First-principles data

[hybrid DFT (HSE06)] FePd4Co2Pt2 [C2/m]: calculated bandgap energy = 0.00 eV